First-principles data

When the (100) facet of ZrTi₂C₃ in I4/mmm (9.4 Å film) is calculated with DFT-PBEsol, the surface formation energy is 3.52 J/m2.

When the (112̄0) facet of ordered HfSb₀.₂₅As₀.₂₅P₀.₅ in P6̄m2 (3.7 Å film) is calculated with rev-vdW-DF2 (remark: doubtful: it includes the strain energy of another functional's geometry), the surface formation energy is 1.40 J/m2.